Simulation summary

r2SCAN with semicore states run on reduced-density amorphous InGaZnO4 (ρ = 4.75 g cm⁻³), Ga atom (bonded to 4 O at 1.82 to 1.85 Å), melt-quench model no. 2, without defects (remark: such values missed their lab check; a learned potential made the glass) finished: C_Q(⁷¹Ga) = 11.2 MHz